* tetragonal ordered W0.5Mo0.5Si2 (space group P4/mmm): DFT (PBEsol) elastic constant C33 543.6 GPa, elastic constant C44 207.7 GPa, Poisson's ratio (Hill average) 0.168, longitudinal speed of sound in a polycrystal 7.714 km/s, transverse speed of sound in a polycrystal 4.875 km/s, elastic Debye temperature 673.5 K